Calculated properties

DFT (PBEsol) run on MgCoGe (#129), +1.5% biaxial strain in the (001) plane, other dimensions held (remark: without LO-TO splitting) finished: highest Γ-point phonon frequency = 285 1/cm
PBEsol on HSE06 bands+SOC run on InAl2N3 (P-3m1) finished: isotropic average of the electron mobility at T = 300 K = 464.7 cm² V⁻¹ s⁻¹, in-plane (basal) electron mobility at 300 K = 444.0 cm² V⁻¹ s⁻¹, μ_e along c at 300 K = 506.0 cm² V⁻¹ s⁻¹, hole mobility μ_h at 300 K (averaged over directions) = 47.24 cm² V⁻¹ s⁻¹, hole drift mobility μ_p (⊥ c, T = 300 K) = 30.60 cm² V⁻¹ s⁻¹, μ_h (∥ c, 300 K) = 80.52 cm² V⁻¹ s⁻¹
HSE06 hybrid DFT run on CuZnBi (#216) finished: formation energy = 0.05 eV/atom
r2SCAN meta-GGA run on CdHg3F8 (Pm) finished: mass density = 9.419 g cm⁻³, mean distance to the closest neighbouring atom = 2.313 angstrom, a = 5.944 angstrom, lattice parameter b = 3.631 angstrom, c = 7.075 angstrom, interaxial angle β in the conventional cell = 90.10 degrees
DFT (PBEsol) run on SrVNO2 (#46) (remark: doubtful) finished: m_e* = 1.15 mₑ
DFT (PBEsol) run on Y3Ru2Au (#123) (remark: doubtful) finished: in-plane Drude plasma frequency = 3.863 eV, product of resistivity and electron mean free path, averaged over directions = 14.96 10⁻¹⁶ Ω m², ρ_0λ within the basal plane = 20.38 10⁻¹⁶ Ω m²
DFT (PBEsol) run on Fe10SiGe (C2/m) finished: Si–neighbour distance averaged over the 8 closest atoms = 2.406 angstrom, Ge–neighbour distance averaged over the 8 closest atoms = 2.443 angstrom
HSE06 hybrid DFT run on In2AlN3 (#156), at 15 GPa finished: calculated E_gap = 1.66 eV
DFT (PBEsol) run on Ir4As4TeSe3 (#146) finished: bulk elastic modulus = 169 GPa
DFT (PBEsol) run on ordered Mg0.75Cd0.25O (#187) finished: bulk elastic modulus = 126 GPa
HSE06 hybrid DFT run on In3Ga2P4Sb (#160), +0.8% biaxial strain in the (0001) plane finished: atomic volume = 25.5 Å3/atom
PET-OMAD-S (machine-learned potential) run on MgZnTe2 (I-42d), +0.5% biaxial strain in the (110) plane finished: min. optical phonon freq. at Γ (imag. as negative) = 50.95 1/cm
DFT (PBEsol) run on Cu2AuZn3 (#123) finished: ρλ figure of merit for c-axis transport = 9.279 10⁻¹⁶ Ω m²
HSE06 hybrid DFT run on SrMgSb (I4/mmm), at 2 GPa finished: calculated E_gap = 0.00 eV
r2SCAN meta-GGA run on ordered Mg0.5Zn0.5Se (#115), 1 + 1 superlattice finished: average lattice thermal conductivity at 300 K = 16.01 W m⁻¹ K⁻¹, in-plane (⊥ c) lattice thermal conductivity at 300 K = 16.85 W m⁻¹ K⁻¹, κ_L along the c axis at 300 K = 14.33 W m⁻¹ K⁻¹, direction-averaged lattice contribution to the thermal conductivity at 300 K with every element isotopically pure = 17.10 W m⁻¹ K⁻¹
DFT (PBEsol) run on Ti4Ni4In2BiSb (I-4) finished: bulk elastic modulus = 132 GPa
PET-OMat-S+D3(BJ) (machine-learned potential) run on ZrS3 (P21/m), -1.5% uniaxial strain along [010] finished: min. optical phonon freq. at Γ (imag. as negative) = 75.06 1/cm
r2SCAN meta-GGA run on InB4As5 (#44) finished: maximum phonon frequency at Γ (simulation cell) = 665.9 1/cm
r2SCAN+rVV10 run on Li2TlInI4 (#10) finished: direction-averaged hole mass m_h (harmonic mean) = 0.474 mₑ
MGGAC run on MgHgPb2As3P (#1) (remark: doubtful: the gap is so narrow that the bands may be crossed or inverted) finished: calculated direct band gap = 0.112 eV
HSE06 hybrid DFT run on Ta2CoAl3 (#166), +0.5% uniaxial strain along [11-20] finished: min. optical phonon freq. at Γ (imag. as negative) = 108.1 1/cm
DD-RSH-CAM run on YScGe2O7 (C2), -0.8% biaxial strain in the (001) plane finished: calculated direct band gap = 7.931 eV
DFT (PBEsol) run on SrAgAl6 (#123) (remark: without LO-TO splitting) finished: highest Γ-point phonon frequency = 388 1/cm
DFT (PBEsol) run on RuAg (#156), on the lattice of RuIr finished: N(E) within ~0.2 eV of E_F = 0.946 states/eV per atom, orientationally averaged unscreened plasma frequency = 5.668 eV, in-plane Drude plasma frequency = 6.340 eV, c-axis unscreened plasma energy = 4.001 eV, product of resistivity and electron mean free path, averaged over directions = 7.050 10⁻¹⁶ Ω m², ρ_0λ within the basal plane = 5.597 10⁻¹⁶ Ω m²